Calculations on Mo5Sc (space group C2/m) (+1.5% biaxial strain in the (001) plane) with SevenNet-0 (machine-learned potential) yield a volume of 17 Å³/atom.

With HISS, we obtain for SrMnSnSb (space group Cmcm) a volume of 30 Å³/atom.